| compound | method | remark | activation energy including any defect formation (along [1-100]) [eV] | activation energy including any defect formation (along [11-2-3]) [eV] | activation energy in the easiest direction minus the bulk's [eV] | activation energy in the easiest direction minus the bulk's, plus the segregation energy [eV] |
|---|---|---|---|---|---|---|
| Nb diffusion along the (11-22)[1-100] symmetric tilt grain boundary in hcp Ru | RPBE | the same calculation in r2SCAN missed its lab check | 3.93 | 3.42 | -1.30 | -1.62 |